Crystal & System & Theory & Remark & Result \\
\hline
indium gallium oxide (amorphous, 3 In per 1 Ga) & In atom (bonded to 6 O; 3.28 Å from the defect) at interstitial H (charge -1; as H on metal; nearest metals Ga at 1.7 Å, In at 2.3 Å, Ga at 2.9 Å, Ga at 3.2 Å and In at 3.3 Å) & LAK on r2SCAN geometries & such values missed their lab check, which had only other elements; a learned potential made the glass; usually not the lowest form at this charge & QCC C_Q for In-115 186 MHz \\
indium gallium oxide (amorphous, 1 In per 2 Ga) & In atom (bonded to 5 O at 2.08 to 2.22 Å), defect-free, quenched sample 4 & r2SCAN with semicore states & such values missed their lab check, which had only other elements; a learned potential made the glass & QCC C_Q for In-115 330 MHz \\
amorphous In-Zn oxide (In:Zn = 2:1) & In atom (bonded to 5 O at 2.02 to 2.21 Å), defect-free, quenched sample 6 & r2SCAN with semicore states & such values missed their lab check, which had only other elements; a learned potential made the glass & QCC C_Q for In-115 194 MHz \\
indium zinc oxide (amorphous, 5 In per 1 Zn) & In atom (bonded to 6 O; 3.61 Å from the defect) at an O vacancy holding two H (charge +2; as one H on metal and a hydroxyl; the missing O was bonded to 2 In and 1 Zn; nearest metals Zn at 1.9 Å, In at 2.3 Å, In at 2.5 Å, Zn at 2.7 Å and In at 3.4 Å) & r2SCAN meta-GGA & such values missed their lab check, which had only other elements; a learned potential made the glass & QCC C_Q for In-115 -190 MHz; EFG asymmetry parameter η 0.80 \\